Calculated properties

compound; system; functional; remark; result
reaction of WF6 with SiH2Cl2 to form W(SiHCl2)F5 and HF in the gas phase; -; ωB97M-V//ωB97X-D3(BJ); not checked against measurements; activation enthalpy at 298 K relative to the separated reactants on the singlet surface 214.2 kJ mol⁻¹
the gas-phase reaction MoH2Cp2 + SiCl(OSiH3)3 → MoH2CpCl + Si(OSiH3)3(cyclo[CHCHCHCHCH]); "second reactant: a molecular model of a chloride; surface modeled: silica"; r2SCAN-D4//ωB97X-D3(BJ); "not checked against measurements; the saddle lies below the separated products"; activation enthalpy at 298 K relative to the separated reactants on the singlet surface 175.5 kJ mol⁻¹
the gas-phase reaction Ti(tBu)(OMe)3 → TiH(OMe)3 + Me2C=CH2; -; ωB97M(2)//PBE0-D3(BJ); not checked against measurements; single-step barrier height in enthalpy at 298 K 155.0 kJ mol⁻¹
the gas-phase abstraction SiHCl3 + SiCl3 → SiHCl2 + SiCl4; -; CCSD(T)//ωB97X-D3(BJ); the same calculation in ωB97M-V missed its lab check on activation energies; activation enthalpy ΔH‡ at 298 K for the doublet pathway from isolated reactants 80.8 kJ mol⁻¹
the gas-phase reaction Sn(NMe2)4 + H2S → Sn(NMe2)3(SH) + HNMe2; -; CCSD(T)//PBE0-D3(BJ); "not checked against measurements; the reactants first form a complex; the barrier from the reactants' complex may be much higher"; enthalpy of activation at 298 K (one step, relative to separated reactants) -3.4 kJ mol⁻¹
gas-phase reaction WCl5 + cyclo[NHSiH2NHSiH2] → W(cyclo[NSiH2NHSiH2])Cl4 + HCl; "second reactant: a molecular model of a silazane ring of two Si; surface modeled: silicon nitride"; ωB97M-V//ωB97X-D3(BJ); "not checked against measurements; a structure keeps a stray imaginary mode; strong spin-orbit coupling is left out"; activation enthalpy ΔH‡ at 298 K for the doublet pathway from isolated reactants -17.2 kJ mol⁻¹
vapor-phase oxidative addition (OA) step Pt(CH3)2(CO)2 + H2 → PtH2(CH3)2(CO)2; -; PBE0-D3(BJ)//ωB97X-D3(BJ); the same calculation in ωB97M-V missed its lab check on activation energies; activation enthalpy at 298 K relative to the separated reactants on the singlet surface 105.2 kJ mol⁻¹
gas-phase reaction NbF5 + SiH4 → NbHF4 + SiH3F; -; PBE0-D3(BJ); not checked against measurements; "enthalpy of activation at 298 K (one step, relative to separated reactants) 72.9 kJ mol⁻¹; entropy of the transition state relative to the separated reactants at 298 K and 1 bar, single step -134 J/(mol K)"